CdZnSe2 (No. 156) (under uniaxial strain of +1.5% in the [0001] direction) was studied in Stillinger-Weber (force field), where its volume per atom equals 25.3 A^3/atom. Within rev-vdW-DF2, wurtzite aluminium nitride (No. 186) (biaxially strained by +1.2% in the (0001) plane) is found to have an energy difference ΔE with respect to the unstrained lattice of 4.151 meV per atom and a mean in-plane stress (negative in compression) of 5.132 GPa. Within DFT (PBEsol), Sn4S5Se3 (No. 8) (biaxially strained by -0.8% in the (001) plane) is found to have an electron band mass of 0.32 m0. A freestanding sheet of In2TeSe (in-plane ε_xx = ε_yy = +1.5%) was studied in r2SCAN+SOC (remark: without LO-TO splitting), where its highest phonon wavenumber at q = 0 (without LO–TO splitting) equals 206 cm^-1.